First-principles data

Within r2SCAN+rVV10, MoTe2 (P-6m2) (+3% biaxial strain in the (0001) plane, other dimensions held) is found to have a ⟨dNN⟩ of 2.746 Å, a d_min(Mo–first shell) of 2.746 Å and a largest Mo–ligand distance in the first coordination shell of 2.746 Å.

Ga4PAsSb2 (Pmm2) (-0.75% uniaxial strain along [010]) was studied in DFT (PBEsol), where its atomic volume equals 24.7 Å^3/atom.

Within r2SCAN meta-GGA, Ge2HfO8Zr (No. 8) is found to have a theoretical band gap of 4.35 eV.

Pt3SSe3Te2 (P3m1) was studied in rVV10, where its theoretical band gap equals 0.00 eV.